compound; space group; system; method; result
CaIrInSn; Cmc2₁; at p = 2 GPa; r²SCAN; average DOS within approximately ±0.2 eV of the Fermi level 0.431 states/eV per atom
Zn₂Hg₂SSe₃; P3m1; -; r²SCAN; calculated direct gap Eg,dir 0.270 eV
CsMg₃CdAs₃; Pmm2; -; r²SCAN; "unit-cell edge length a 4.470 Å; cell parameter along the b axis 4.491 Å; unit cell dimension c 10.85 Å; density ρ 4.138 g/cc; mean nearest-neighbour (NN) spacing 2.810 Å"
PbMgS₂; P3m1; at p = 2 GPa; optB86b-vdW; average electron effective mass 0.49 m_e